Simulation summary

compound  space group  case  theory  average N–Si bond length (3 bonds of the defect N, 64-site supercell, single k-point) [Å]
diamond cubic Si  Fd-3m  N on Si's site next to Se on Si's site, charge 0, C3v symmetry  HSE06 at r²SCAN's lattice  1.834